Calculated properties

We ran DFT (PBEsol) on C15 TiCo₂ and found that its unit cell dimension a is 6.563 angstrom, its mass density is 7.787 g/cc, its ⟨d_NN⟩ is 2.454 angstrom, its shortest Co nearest-neighbour distance is 2.321 angstrom and its maximum distance from Co to its first-shell neighbors is 2.321 angstrom. Measurements on TiCo2 (Fd-3m) find a = 6.704 Å (MgCu2 type (C15), Ti-rich side, X-ray diffraction).
When BiInO₂Se [#107] is calculated with DFT (LDA), the unit cell dimension a is 3.740 angstrom, the lattice parameter c is 12.05 angstrom, the mass density is 8.569 g/cc and the ⟨d_NN⟩ is 2.384 angstrom.
We ran DFT (PBEsol) on InGa₂P₃ [#119] and found that its unit cell dimension a is 3.940 angstrom, its lattice parameter c is 16.82 angstrom, its mass density is 4.416 g/cc, its ⟨d_NN⟩ is 2.394 angstrom, its shortest In nearest-neighbour distance is 2.513 angstrom and its maximum distance from In to its first-shell neighbors is 2.513 angstrom.
When Zr₂Pd₃AlCl₂ [#119] is calculated with PBE+D3(BJ), the unit cell dimension a is 3.486 angstrom, the lattice parameter c is 26.22 angstrom, the mass density is 6.249 g/cc, the ⟨d_NN⟩ is 2.587 angstrom, the shortest Pd nearest-neighbour distance is 2.465 angstrom and the maximum distance from Pd to its first-shell neighbors is 2.749 angstrom.
When InSbSeTe₂ [#160] is calculated with PBE+D3(BJ), the unit cell dimension a is 4.185 angstrom, the lattice parameter c is 28.60 angstrom, the mass density is 6.553 g/cc, the ⟨d_NN⟩ is 2.901 angstrom, the shortest In nearest-neighbour distance is 2.752 angstrom and the maximum distance from In to its first-shell neighbors is 3.069 angstrom.
We ran DFT (PBE) on InGa₂AlO₆ [#146] and found that its unit cell dimension a is 5.132 angstrom, its lattice parameter c is 13.82 angstrom, its mass density is 5.961 g/cc, its ⟨d_NN⟩ is 1.956 angstrom, its shortest Al nearest-neighbour distance is 1.933 angstrom and its maximum distance from Al to its first-shell neighbors is 1.963 angstrom.
We ran DFT (PBE) on Pd₂GeBi [#8] (at 2.5 GPa) and found that its unit cell dimension a is 6.993 angstrom, its b-axis lattice constant is 8.443 angstrom, its lattice parameter c is 5.403 angstrom, its mass density is 10.81 g/cc, its ⟨d_NN⟩ is 2.709 angstrom and its shortest Ge nearest-neighbour distance is 2.632 angstrom.
We ran DFT (PBEsol) on K₂TaNbO₆ [#38] and found that its unit cell dimension a is 7.960 angstrom, its b-axis lattice constant is 5.656 angstrom, its lattice parameter c is 5.663 angstrom, its mass density is 5.835 g/cc and its ⟨d_NN⟩ is 2.110 angstrom.
We ran DFT (PBEsol) on InGaN2 [P3m1] and found that its unit cell dimension a is 3.354 angstrom, its lattice parameter c is 5.501 angstrom, its mass density is 6.587 g/cc, its ⟨d_NN⟩ is 1.993 angstrom, its shortest N nearest-neighbour distance is 1.923 angstrom and its maximum distance from N to its first-shell neighbors is 2.171 angstrom.
We ran DFT (PBEsol) on WMoO₆ [#103] (at 5 GPa) and found that its unit cell dimension a is 5.104 angstrom, its lattice parameter c is 7.801 angstrom, its mass density is 6.141 g/cc, its ⟨d_NN⟩ is 1.814 angstrom, its shortest Mo nearest-neighbour distance is 1.719 angstrom and its maximum distance from Mo to its first-shell neighbors is 1.884 angstrom.
We ran DFT (r2SCAN) on Hf₂Nb₃N₅ [#166] (at 20 GPa) and found that its unit cell dimension a is 3.094 angstrom, its lattice parameter c is 37.86 angstrom, its mass density is 11.21 g/cc, its ⟨d_NN⟩ is 2.179 angstrom, its shortest Nb nearest-neighbour distance is 2.174 angstrom and its maximum distance from Nb to its first-shell neighbors is 2.209 angstrom.
When cubic ZrO₂ is calculated with DFT (PBE), the unit cell dimension a is 5.118 angstrom, the mass density is 6.104 g/cc, the ⟨d_NN⟩ is 2.216 angstrom and the d_min(Zr–any atom) is 2.216 angstrom. In the lab, it shows a = 5.07 Å (fluorite) and a density of 5.89 g/cm³ (cubic, single crystal, synthetic gem cubic zirconia).
We ran DFT (LDA) on NbW2MoSi8 [P2/m] (+1.5% biaxial strain in the (010) plane) and found that its unit cell dimension a is 6.502 angstrom, its b-axis lattice constant is 3.164 angstrom, its lattice parameter c is 8.635 angstrom, its mass density is 7.882 g/cc, its ⟨d_NN⟩ is 2.619 angstrom and its shortest Mo nearest-neighbour distance is 2.614 angstrom.
When AgSb2Au [Cmmm] is calculated with DFT (LDA), the unit cell dimension a is 3.072 angstrom, the b-axis lattice constant is 5.649 angstrom, the lattice parameter c is 9.925 angstrom, the mass density is 10.57 g/cc, the ⟨d_NN⟩ is 2.909 angstrom and the shortest Au nearest-neighbour distance is 2.900 angstrom.
We ran r2SCAN+D3(BJ) on In₂TeP [#74] (at 8 GPa) and found that its unit cell dimension a is 6.770 angstrom, its b-axis lattice constant is 6.932 angstrom, its lattice parameter c is 7.760 angstrom, its mass density is 7.081 g/cc, its ⟨d_NN⟩ is 2.709 angstrom and its shortest P nearest-neighbour distance is 2.652 angstrom.
We ran DFT (r2SCAN) on high-temperature clinoenstatite (MgSiO₃) and found that its unit cell dimension a is 10.06 angstrom, its b-axis lattice constant is 8.700 angstrom, its lattice parameter c is 5.304 angstrom, its mass density is 3.110 g/cc, its ⟨d_NN⟩ is 1.695 angstrom and its conventional unit cell angle β is 112.5 degrees. As measured, MgSiO3 (enstatite, Pbca) has a density of 3.19 g/cm³ (initial density before shock).
When WReO₆ [#123] (at 3 GPa) is calculated with DFT (PBEsol), the unit cell dimension a is 5.325 angstrom, the lattice parameter c is 3.764 angstrom, the mass density is 7.252 g/cc and the ⟨d_NN⟩ is 1.869 angstrom.
We ran DFT (PBE) on Zr₂O₃S [#25] (+1% biaxial strain in the (001) plane) and found that its unit cell dimension a is 3.996 angstrom, its b-axis lattice constant is 7.318 angstrom, its lattice parameter c is 7.002 angstrom, its mass density is 4.258 g/cc, its ⟨d_NN⟩ is 2.109 angstrom and its shortest S nearest-neighbour distance is 2.582 angstrom.
We ran DFT (PBE) on ZnSiO3 [Ibam] and found that its unit cell dimension a is 9.470 angstrom, its b-axis lattice constant is 11.01 angstrom, its lattice parameter c is 5.532 angstrom, its mass density is 3.257 g/cc, its ⟨d_NN⟩ is 1.702 angstrom and its shortest O nearest-neighbour distance is 1.635 angstrom. Experimentally, ZnSiO3 (ilmenite, R-3) has a density of 5.253 g/cm³ (X-ray density, powder X-ray diffraction).
We ran DFT (PBEsol) on Ba₂SrTi₃O₉ [#99] and found that its unit cell dimension a is 3.945 angstrom, its lattice parameter c is 12.02 angstrom, its mass density is 5.767 g/cc, its ⟨d_NN⟩ is 2.083 angstrom, its shortest Ti nearest-neighbour distance is 1.825 angstrom and its maximum distance from Ti to its first-shell neighbors is 2.201 angstrom.
We ran DFT (r2SCAN) on Al3As2Sb [P3m1] (+1% biaxial strain in the (0001) plane) and found that its unit cell dimension a is 4.162 angstrom, its lattice parameter c is 20.32 angstrom, its mass density is 3.841 g/cc, its ⟨d_NN⟩ is 2.511 angstrom, its shortest Sb nearest-neighbour distance is 2.606 angstrom and its maximum distance from Sb to its first-shell neighbors is 2.674 angstrom.
When CoNiSi4 [I41/amd] (+0.8% uniaxial strain along [110]) is calculated with DFT (PBE), the unit cell dimension a is 5.411 angstrom, the lattice parameter c is 10.68 angstrom, the mass density is 4.887 g/cc, the ⟨d_NN⟩ is 2.321 angstrom, the shortest Si nearest-neighbour distance is 2.317 angstrom and the maximum distance from Si to its first-shell neighbors is 2.348 angstrom.
We ran DFT (PBE) on bcc Sn [#229] (at 0.5 GPa) and found that its unit cell dimension a is 3.795 angstrom, its mass density is 7.213 g/cc and its ⟨d_NN⟩ is 3.287 angstrom. Experimentally, Sn (β (white, body-centred tetragonal), I41/amd) at ambient pressure has a density of 7.29 g/cm³.
We ran DFT (PBEsol) on Li₂Cr₃TeO₈ [#166] and found that its unit cell dimension a is 5.872 angstrom, its lattice parameter c is 15.16 angstrom, its mass density is 4.683 g/cc and its ⟨d_NN⟩ is 1.991 angstrom.
We ran DFT (PBE) on BaTi₃O₆ [#123] (at 12 GPa) (remark: doubtful: the run may have ended in a false, metastable or unconverged electronic or spin state) and found that its unit cell dimension a is 3.871 angstrom, its lattice parameter c is 7.612 angstrom, its mass density is 5.489 g/cc, its ⟨d_NN⟩ is 2.052 angstrom, its shortest Ba nearest-neighbour distance is 2.737 angstrom and its maximum distance from Ba to its first-shell neighbors is 2.859 angstrom.
When Rb₄PtPdF₁₂ [#166] (-0.8% biaxial strain in the (0001) plane) is calculated with DFT (PBE), the unit cell dimension a is 6.190 angstrom, the lattice parameter c is 30.79 angstrom, the mass density is 4.248 g/cc, the ⟨d_NN⟩ is 2.213 angstrom, the shortest F nearest-neighbour distance is 1.949 angstrom and the maximum distance from F to its first-shell neighbors is 1.968 angstrom.
We ran DFT (r2SCAN) on CdIn₂SnO₆ [#187] and found that its unit cell dimension a is 3.568 angstrom, its lattice parameter c is 12.56 angstrom, its mass density is 6.673 g/cc and its ⟨d_NN⟩ is 2.075 angstrom.
When CoRhAl [#156] is calculated with DFT (PBEsol), the unit cell dimension a is 2.691 angstrom, the lattice parameter c is 6.002 angstrom, the mass density is 8.328 g/cc and the ⟨d_NN⟩ is 2.498 angstrom.
We ran DFT (PBE) on Pb₃HgMgTe₅ [#160] (at 4 GPa) and found that its unit cell dimension a is 4.387 angstrom, its lattice parameter c is 53.76 angstrom, its mass density is 8.254 g/cc, its ⟨d_NN⟩ is 3.060 angstrom, its shortest Pb nearest-neighbour distance is 3.157 angstrom and its maximum distance from Pb to its first-shell neighbors is 3.212 angstrom.
When Cd₅S₃Se₂ [#160] (at 8 GPa) is calculated with DFT (PBEsol), the unit cell dimension a is 4.045 angstrom, the lattice parameter c is 49.65 angstrom, the mass density is 5.779 g/cc, the ⟨d_NN⟩ is 2.459 angstrom, the shortest Cd nearest-neighbour distance is 2.434 angstrom and the maximum distance from Cd to its first-shell neighbors is 2.541 angstrom.
We ran DFT (r2SCAN) on Ta₃VO₁₀ [#6] (-0.8% biaxial strain in the (001) plane) and found that its unit cell dimension a is 3.865 angstrom, its b-axis lattice constant is 3.760 angstrom, its lattice parameter c is 12.81 angstrom, its mass density is 6.722 g/cc, its ⟨d_NN⟩ is 1.861 angstrom and its shortest V nearest-neighbour distance is 1.606 angstrom.
When RbKFeF₅ [#12] is calculated with PBE+U, the unit cell dimension a is 13.61 angstrom, the b-axis lattice constant is 5.896 angstrom, the lattice parameter c is 7.542 angstrom and the conventional unit cell angle β is 117.2 degrees.